Relaxed structures from a DFT study of Li on Zn's site at the S core of the 30° Shockley partial in ZnS (F-43m)

They can include metastable forms and reference structures, such as a clean host or a free molecule. Learned potentials proposed many of the starting structures, and made any amorphous part.

The defect in the dipole's cell (LiS288Zn287, net moment 1 μB), relaxed in r2SCAN:
576
Lattice="20.4859 -18.6917 0.9476 19.2474 18.6917 -1.1336 0 0 15.2456" pbc="T T T"
Zn 12.668 9.68 -0.466
Zn 25.901 9.768 -0.526
S 12.693 12.041 -0.463
S 25.895 12.075 -0.488
S 21.552 5.836 -0.364
Zn 17.108 6.583 -0.366
Zn 23.73 6.641 -0.423
S 17.102 8.925 -0.4
S 23.713 8.959 -0.441
Zn 19.302 9.712 -0.395
S 19.318 12.047 -0.376
Zn 14.913 12.798 -0.39
Zn 21.522 12.849 -0.404
Zn 21.607 3.51 -0.278
S 21.557 15.177 -0.338
Zn 17.184 15.936 -0.301
S 17.436 -0.396 -0.052
S 24.027 -0.397 -0.071
Zn 12.991 0.366 -0.055
Zn 19.601 0.389 -0.082
Zn 26.154 0.445 -0.103
S 10.947 -0.531 -0.014
S 22.009 -3.499 0.098
Zn 17.555 -2.722 0.106
Zn 24.199 -2.736 0.117
S 15.383 -3.509 0.193
S 28.752 -3.44 0.219
Zn 15.438 -5.826 0.263
Zn 28.738 -5.828 0.304
S 13.256 -6.63 0.392
Zn 11.022 -2.733 0.395
Zn 8.853 -5.839 0.549
Zn 30.992 -2.778 0.539
S 8.838 -3.546 0.622
S 35.444 -3.545 0.627
Zn 4.524 -2.7 0.736
S 31.18 -0.399 0.808
S 37.773 -0.414 0.762
Zn 9.018 0.367 0.772
Zn 35.608 0.38 0.804
S 4.574 -0.371 0.879
Zn 2.418 0.415 0.926
S 35.746 2.709 0.985
Zn 4.83 3.523 1.078
Zn 31.47 3.606 1.114
S 9.299 2.705 1.174
S 31.447 5.899 1.184
Zn 7.109 6.622 1.23
Zn 29.256 0.631 1.316
S 29.255 2.876 1.348
Zn 11.547 3.384 1.414
S 11.553 5.772 1.396
Zn 27.02 6.695 1.357
S 13.775 8.906 1.448
S 27.013 8.996 1.37
Zn 24.816 12.878 1.429
S 18.239 5.822 1.547
S 24.852 5.861 1.48
Zn 13.759 6.545 1.485
Zn 20.428 6.61 1.54
S 20.413 8.941 1.51
Zn 15.983 9.681 1.501
Zn 22.607 9.743 1.469
S 16.01 12.029 1.516
S 22.615 12.068 1.495
Zn 18.221 12.816 1.533
S 16.11 2.708 1.6
S 22.734 2.722 1.636
Zn 18.294 3.486 1.631
Zn 24.882 3.548 1.557
S 18.266 15.155 1.598
Zn 20.482 15.962 1.577
S 20.732 -0.398 1.834
S 27.327 -0.381 1.83
Zn 16.294 0.379 1.839
Zn 22.892 0.399 1.816
S 14.136 -0.404 1.89
S 23.078 -15.939 2.024
S 18.686 -3.504 2.016
S 25.359 -3.482 2.039
Zn 20.868 -2.729 1.99
Zn 18.71 -15.175 2.06
S 18.765 -12.844 2.131
S 25.369 -12.819 2.113
Zn 20.974 -12.053 2.1
S 20.989 -9.716 2.123
Zn 23.194 -8.942 2.124
S 23.188 -6.597 2.092
Zn 18.744 -5.832 2.098
Zn 25.39 -5.838 2.126
Zn 27.567 -2.75 2.087
Zn 14.252 -2.72 2.095
Zn 14.411 -12.033 2.217
S 27.616 -9.71 2.185
Zn 16.586 -8.935 2.174
S 16.556 -6.615 2.162
S 29.85 -6.603 2.228
S 14.39 -9.725 2.261
Zn 29.837 -8.977 2.274
Zn 12.145 -5.834 2.306
S 12.096 -3.533 2.31
Zn 9.971 -8.927 2.395
S 9.952 -6.626 2.444
Zn 32.076 -5.885 2.386
S 32.113 -3.52 2.447
Zn 34.355 -2.774 2.535
Zn 7.81 -2.698 2.545
S 5.592 -3.496 2.633
S 7.895 -0.376 2.693
S 34.482 -0.425 2.698
Zn 32.355 0.427 2.736
Zn 38.882 0.393 2.678
S 1.318 -0.391 2.823
Zn 5.737 0.41 2.763
Zn 34.698 3.522 2.899
S 32.482 2.736 3.002
S 5.924 2.752 2.988
Zn 8.176 3.488 3.051
S 8.208 5.846 3.142
Zn 30.35 6.682 3.105
S 10.453 8.927 3.246
Zn 28.117 3.644 3.266
S 28.142 5.928 3.25
Zn 10.442 6.553 3.286
Zn 12.667 9.676 3.347
Zn 25.901 9.769 3.286
S 12.692 12.037 3.349
S 25.895 12.078 3.327
S 12.737 2.673 3.372
S 14.901 5.799 3.405
S 21.551 5.835 3.448
Zn 17.1 6.576 3.445
Zn 23.729 6.642 3.388
S 17.098 8.919 3.411
S 23.712 8.96 3.37
Zn 19.299 9.709 3.416
S 19.318 12.045 3.435
Zn 14.912 12.796 3.421
Zn 21.522 12.848 3.408
S 26.007 2.749 3.467
Zn 14.936 3.448 3.48
Zn 21.607 3.509 3.533
S 21.562 15.178 3.473
Zn 17.183 15.934 3.509
S 19.436 2.715 3.551
S 17.44 -0.4 3.75
S 24.028 -0.398 3.735
Zn 12.956 0.349 3.749
Zn 19.603 0.387 3.723
Zn 26.154 0.445 3.706
Zn 21.997 -15.166 3.934
S 22.009 -3.5 3.905
Zn 17.554 -2.726 3.914
Zn 24.199 -2.737 3.926
S 19.779 -15.964 3.96
S 22.06 -12.827 4.004
Zn 17.684 -12.054 4.043
Zn 24.277 -12.052 4.018
S 24.301 -9.704 4.035
Zn 19.884 -8.942 4.029
S 19.865 -6.61 4.002
S 26.523 -6.581 4.044
Zn 22.06 -5.838 3.991
S 15.383 -3.516 3.998
S 28.751 -3.44 4.031
S 15.48 -12.851 4.108
S 17.685 -9.728 4.071
Zn 26.514 -8.942 4.083
Zn 15.44 -5.832 4.07
Zn 28.737 -5.828 4.117
Zn 13.286 -8.942 4.174
S 13.258 -6.636 4.194
S 11.081 -9.709 4.286
Zn 11.024 -2.741 4.255
Zn 8.854 -5.842 4.367
S 8.838 -3.542 4.44
S 35.443 -3.547 4.438
Zn 30.991 -2.778 4.351
Zn 4.527 -2.702 4.554
S 11.058 -0.517 4.572
S 31.179 -0.4 4.619
S 37.769 -0.415 4.571
Zn 9.013 0.403 4.612
Zn 35.605 0.381 4.615
S 4.615 -0.37 4.669
Zn 2.444 0.409 4.727
S 35.745 2.71 4.796
Zn 4.832 3.517 4.898
Zn 31.469 3.602 4.925
S 9.28 2.728 4.978
S 31.446 5.895 4.995
Zn 7.111 6.612 5.045
Zn 29.254 0.629 5.127
S 29.253 2.873 5.159
Zn 11.544 3.37 5.237
S 11.551 5.76 5.211
Zn 27.019 6.691 5.167
S 27.011 8.992 5.18
Zn 24.813 12.875 5.245
S 24.852 5.86 5.29
Zn 13.757 6.538 5.3
S 13.773 8.9 5.26
S 20.41 8.939 5.321
Zn 15.98 9.677 5.313
Zn 22.604 9.741 5.281
S 16.008 12.025 5.327
S 22.612 12.066 5.308
Zn 18.219 12.814 5.344
S 16.11 2.7 5.409
S 22.736 2.721 5.446
Zn 18.291 3.485 5.442
Zn 24.884 3.547 5.367
S 18.235 5.82 5.358
Zn 20.424 6.609 5.351
S 18.265 15.154 5.408
Zn 20.48 15.961 5.387
S 20.742 -0.399 5.637
S 27.325 -0.382 5.641
Zn 22.9 0.399 5.623
S 14.191 -0.422 5.711
Zn 16.329 0.369 5.66
S 23.084 -15.944 5.835
S 18.692 -3.509 5.82
Zn 20.872 -2.73 5.798
Zn 18.709 -15.174 5.872
S 18.762 -12.843 5.943
S 25.37 -12.826 5.923
Zn 20.97 -12.052 5.913
S 20.985 -9.715 5.935
Zn 23.191 -8.941 5.937
S 23.185 -6.596 5.904
Zn 18.747 -5.836 5.906
Zn 25.388 -5.837 5.939
S 25.357 -3.482 5.851
Zn 27.565 -2.751 5.899
Zn 14.271 -2.732 5.916
Zn 14.412 -12.044 6.024
S 27.616 -9.718 5.996
Zn 16.588 -8.942 5.982
S 16.56 -6.624 5.966
S 29.849 -6.606 6.04
S 14.394 -9.738 6.062
Zn 29.836 -8.981 6.088
Zn 12.162 -5.879 6.128
S 12.129 -3.59 6.144
Zn 9.97 -8.938 6.207
Zn 32.075 -5.887 6.197
S 9.955 -6.638 6.255
S 32.112 -3.522 6.259
Zn 34.355 -2.776 6.346
Zn 7.806 -2.699 6.371
S 5.59 -3.499 6.45
S 7.874 -0.377 6.502
S 34.482 -0.426 6.509
Zn 32.354 0.426 6.548
Zn 38.883 0.392 6.481
S 1.321 -0.391 6.618
Zn 5.719 0.407 6.6
Zn 34.697 3.521 6.711
S 5.922 2.749 6.807
S 32.481 2.734 6.814
Zn 8.176 3.48 6.891
Zn 30.348 6.675 6.917
S 8.208 5.839 6.958
Zn 28.117 3.64 7.077
S 28.14 5.924 7.061
Zn 10.443 6.545 7.104
S 10.453 8.921 7.058
Zn 25.899 9.763 7.097
S 25.893 12.07 7.138
S 12.73 2.639 7.186
S 14.896 5.786 7.217
Zn 23.73 6.64 7.199
S 17.095 8.914 7.222
S 23.711 8.957 7.181
Zn 12.666 9.674 7.158
Zn 19.295 9.706 7.228
S 12.691 12.035 7.16
S 19.313 12.041 7.247
Zn 14.911 12.794 7.232
Zn 21.517 12.844 7.221
S 26.006 2.748 7.278
Zn 14.93 3.431 7.29
Zn 21.612 3.511 7.343
S 21.552 5.836 7.257
Zn 17.094 6.57 7.256
S 21.552 15.173 7.284
Zn 17.183 15.934 7.32
S 19.443 2.717 7.359
S 24.027 -0.398 7.548
Zn 19.637 0.392 7.534
Zn 26.153 0.444 7.518
S 17.487 -0.407 7.556
Zn 12.981 0.31 7.563
Zn 22 -15.167 7.746
S 22.008 -3.498 7.717
Zn 17.574 -2.732 7.724
Zn 24.198 -2.736 7.738
S 19.78 -15.964 7.77
S 22.06 -12.828 7.814
Zn 24.278 -12.056 7.83
S 24.3 -9.706 7.845
Zn 19.881 -8.941 7.842
S 19.863 -6.609 7.816
Zn 22.057 -5.837 7.803
S 15.412 -3.536 7.805
S 28.75 -3.441 7.842
S 15.478 -12.852 7.921
Zn 17.682 -12.054 7.855
S 17.682 -9.728 7.885
Zn 26.514 -8.946 7.895
S 26.522 -6.583 7.855
Zn 15.451 -5.849 7.881
Zn 28.736 -5.829 7.928
Zn 13.294 -8.981 7.984
S 13.282 -6.684 8.001
S 11.079 -9.718 8.099
Zn 11.045 -2.824 8.076
Zn 8.855 -5.858 8.178
S 8.841 -3.561 8.25
S 35.443 -3.548 8.248
Zn 30.991 -2.779 8.162
Zn 4.517 -2.704 8.372
S 11.035 -0.566 8.403
S 31.179 -0.401 8.432
S 37.772 -0.415 8.379
Zn 35.607 0.381 8.425
S 4.577 -0.375 8.476
Zn 2.42 0.413 8.535
Zn 8.941 0.364 8.476
S 35.745 2.71 8.608
Zn 4.837 3.515 8.725
Zn 31.469 3.6 8.737
S 9.289 2.697 8.796
S 31.446 5.892 8.808
Zn 29.254 0.628 8.94
Zn 7.113 6.608 8.864
S 29.253 2.872 8.971
S 11.552 5.748 9.023
Zn 27.019 6.689 8.979
S 27.009 8.988 8.992
Zn 11.555 3.351 9.064
S 24.851 5.859 9.102
Zn 13.755 6.535 9.111
S 13.773 8.898 9.071
S 20.41 8.938 9.132
Zn 15.979 9.676 9.125
Zn 22.603 9.737 9.093
S 16.007 12.025 9.138
S 22.606 12.059 9.119
Zn 24.806 12.865 9.057
S 16.121 2.704 9.217
Zn 18.299 3.489 9.25
Zn 24.885 3.547 9.179
S 18.239 5.823 9.167
Zn 20.427 6.609 9.161
Zn 18.217 12.814 9.156
S 18.262 15.153 9.219
Zn 20.477 15.961 9.2
S 22.736 2.722 9.258
Zn 16.374 0.377 9.445
Zn 22.903 0.4 9.441
S 14.254 -0.436 9.476
S 20.745 -0.396 9.461
S 27.324 -0.382 9.453
S 23.082 -15.943 9.647
S 18.696 -3.507 9.641
Zn 20.875 -2.728 9.614
Zn 18.708 -15.174 9.682
S 25.371 -12.826 9.734
Zn 20.971 -12.052 9.724
S 20.985 -9.715 9.746
Zn 23.191 -8.942 9.748
S 23.184 -6.596 9.715
Zn 18.747 -5.834 9.722
Zn 25.387 -5.838 9.75
S 25.356 -3.482 9.663
Zn 27.565 -2.751 9.71
Zn 14.29 -2.747 9.711
S 18.761 -12.843 9.754
Zn 14.413 -12.049 9.841
S 27.616 -9.72 9.806
Zn 16.587 -8.942 9.799
S 16.562 -6.623 9.788
S 29.849 -6.606 9.85
S 14.395 -9.743 9.886
Zn 29.835 -8.981 9.898
Zn 12.176 -5.938 9.922
S 12.176 -3.663 9.922
Zn 9.967 -8.941 10.02
Zn 32.075 -5.887 10.008
S 9.954 -6.643 10.07
S 32.113 -3.521 10.07
Zn 34.355 -2.775 10.157
Zn 7.782 -2.693 10.171
S 5.573 -3.517 10.26
S 7.814 -0.416 10.307
S 34.484 -0.426 10.32
Zn 38.879 0.393 10.294
S 1.313 -0.392 10.432
Zn 5.712 0.397 10.401
Zn 32.355 0.426 10.36
Zn 34.698 3.521 10.525
S 5.933 2.745 10.621
S 32.482 2.735 10.627
Zn 8.213 3.446 10.741
Zn 30.348 6.676 10.729
S 8.212 5.83 10.766
Zn 28.117 3.641 10.89
S 28.141 5.925 10.874
Zn 10.44 6.546 10.913
S 10.454 8.924 10.867
Zn 25.902 9.769 10.909
S 25.9 12.075 10.948
S 12.767 2.654 11.005
S 14.91 5.803 11.026
Zn 23.731 6.642 11.011
S 17.1 8.922 11.033
S 23.714 8.959 10.992
Zn 12.666 9.676 10.968
Zn 19.299 9.71 11.039
S 12.692 12.038 10.97
Zn 14.911 12.796 11.044
Zn 21.518 12.847 11.032
S 26.007 2.748 11.091
Zn 14.946 3.453 11.098
S 21.553 5.837 11.069
Zn 17.105 6.579 11.067
S 19.314 12.045 11.058
S 21.55 15.175 11.096
Zn 17.183 15.935 11.132
S 19.442 2.718 11.171
Zn 21.612 3.512 11.155
S 11.026 -0.562 11.349
Zn 13.089 0.31 11.346
Zn 26.154 0.444 11.332
S 17.469 -0.399 11.382
S 24.027 -0.397 11.365
Zn 19.625 0.393 11.354
S 22.009 -3.498 11.533
Zn 17.571 -2.725 11.54
S 19.777 -15.964 11.581
Zn 21.997 -15.166 11.556
S 22.06 -12.827 11.625
Zn 24.279 -12.055 11.64
S 19.863 -6.608 11.631
Zn 22.058 -5.837 11.616
S 15.407 -3.523 11.628
Zn 24.199 -2.736 11.551
S 15.479 -12.852 11.739
Zn 17.683 -12.053 11.669
S 17.683 -9.727 11.701
S 24.301 -9.705 11.655
Zn 19.882 -8.941 11.655
Zn 26.515 -8.945 11.705
S 26.523 -6.583 11.665
Zn 15.447 -5.838 11.697
Zn 28.737 -5.829 11.739
S 28.751 -3.44 11.653
Zn 13.294 -8.973 11.806
S 13.279 -6.675 11.83
Zn 11.061 -2.775 11.804
S 11.08 -9.717 11.911
Zn 8.856 -5.821 11.989
Zn 30.991 -2.779 11.973
S 8.847 -3.528 12.062
S 35.443 -3.547 12.06
Zn 4.517 -2.701 12.18
S 31.18 -0.4 12.243
S 37.772 -0.414 12.193
Zn 35.607 0.381 12.238
S 4.571 -0.373 12.294
Zn 2.418 0.412 12.348
Li 9.049 0.357 12.276
S 35.745 2.709 12.42
Zn 4.836 3.514 12.521
Zn 31.47 3.603 12.549
S 9.336 2.734 12.635
S 31.447 5.896 12.621
Zn 7.118 6.607 12.665
Zn 29.256 0.63 12.752
S 29.254 2.874 12.783
S 11.572 5.786 12.83
Zn 27.02 6.693 12.791
S 27.012 8.993 12.804
Zn 11.545 3.391 12.852
S 24.852 5.861 12.914
Zn 13.769 6.556 12.919
S 13.781 8.915 12.882
S 20.413 8.941 12.944
Zn 15.987 9.686 12.936
Zn 22.606 9.741 12.903
S 22.611 12.063 12.929
Zn 24.811 12.875 12.862
S 16.118 2.711 13.032
Zn 24.883 3.548 12.991
S 18.241 5.825 12.98
Zn 20.429 6.611 12.973
S 16.011 12.032 12.95
Zn 18.221 12.818 12.968
S 18.264 15.157 13.032
Zn 20.48 15.964 13.012
S 22.735 2.722 13.071
Zn 18.299 3.489 13.063
S 14.178 -0.409 13.316
S 20.737 -0.396 13.277
S 27.326 -0.381 13.266
Zn 16.324 0.382 13.262
Zn 22.897 0.4 13.254
Zn 20.872 -2.727 13.428
S 23.079 -15.942 13.457
Zn 18.708 -15.174 13.494
S 25.372 -12.824 13.543
Zn 20.972 -12.052 13.535
S 23.186 -6.596 13.527
Zn 18.746 -5.832 13.536
S 18.691 -3.504 13.457
S 25.358 -3.482 13.475
Zn 27.566 -2.75 13.522
Zn 14.266 -2.726 13.52
S 18.763 -12.843 13.566
S 20.987 -9.715 13.558
S 27.618 -9.719 13.616
Zn 16.587 -8.936 13.613
Zn 23.193 -8.942 13.558
S 16.559 -6.616 13.604
Zn 25.389 -5.837 13.56
Zn 14.412 -12.041 13.657
S 14.394 -9.734 13.708
Zn 29.836 -8.98 13.707
S 29.85 -6.604 13.661
Zn 12.159 -5.866 13.725
S 12.127 -3.577 13.712
Zn 9.97 -8.93 13.827
Zn 32.076 -5.886 13.819
S 9.955 -6.631 13.876
S 32.113 -3.52 13.881
Zn 34.356 -2.775 13.969
Zn 7.791 -2.649 13.995
S 5.583 -3.506 14.067
S 34.484 -0.426 14.133
Zn 38.882 0.392 14.109
S 7.791 -0.373 14.156
Zn 5.691 0.408 14.219
Zn 32.356 0.427 14.171
S 1.318 -0.389 14.252
Zn 34.699 3.523 14.336
S 32.483 2.736 14.438
S 5.924 2.759 14.429
Zn 8.201 3.479 14.48
Zn 30.35 6.685 14.54
S 8.209 5.85 14.585
Zn 28.117 3.645 14.701
S 28.142 5.93 14.685
Zn 10.441 6.555 14.713
S 10.455 8.932 14.679
S 12.76 2.688 14.811
S 14.911 5.811 14.839
S 26.007 2.75 14.902
Zn 14.947 3.462 14.912
S 19.436 2.716 14.985
S 19.778 -15.964 15.393
Zn 21.997 -15.166 15.365
S 22.061 -12.827 15.436
Zn 24.281 -12.054 15.448
S 19.865 -6.609 15.441
Zn 22.06 -5.837 15.427
S 15.48 -12.85 15.55
Zn 17.685 -12.052 15.479
S 17.685 -9.727 15.511
S 24.302 -9.704 15.466
Zn 19.884 -8.941 15.466
Zn 26.516 -8.944 15.513
S 26.524 -6.582 15.476
Zn 13.284 -8.936 15.616
S 11.08 -9.706 15.721
